Simulation summary

formula; symmetry; theory; result
K2NaInP2; Ibam; HSE06; "high-frequency dielectric constant 5.76; frequency of the lowest-lying optic mode at the zone centre 69 cm^-1; highest optical phonon frequency for q → 0 including the nonanalytic term 292 cm^-1"
HfVGe; I4/mmm; r2SCAN; ΔE_f -0.69 eV/atom
AlS; R3m; rev-vdW-DF2; atomic volume 21.8 Å3/atom
ZrSn2O6; P-31m; r2SCAN; static ε_r 18.0